| Crystal | Symmetry | System | Theory | Remark | Result |
|---|---|---|---|---|---|
| TlCu3O2 | P-3m1 | - | MACE-MPA-0 (machine-learned potential) | - | compression modulus 24 GPa |
| diamond cubic Sn | - | ε_[001] = +1.6%, uniaxial | WC | - | DOS near E_F (about ±0.2 eV) 0.085 states/eV per atom |
| In4AlSb5 | R3m | - | DFT (r2SCAN) | without LO-TO splitting | top zone-centre optical mode 311 cm⁻¹ |
| Ti6PdPt | Pm-3 | - | hybrid DFT (HSE06) | - | DOS near E_F (about ±0.2 eV) 0.823 states/eV per atom |